Computed values

DFT (PBEsol) gives the neutral V_Li defect in rhombohedral NbLiO3 (R3c, rhombohedral) (40-atom simulation cell) a net spin moment of the cell of 0.999 μB and a largest spin moment on one atom of 0.092 μB.
DFT (PBE) predicts that the neutral V_S defect (site 3 of 3) in Cd6S3SeTe2 (P3m1, trigonal) (36-atom simulation cell, with respect to the elemental phases) has a formation energy of 2.41 eV.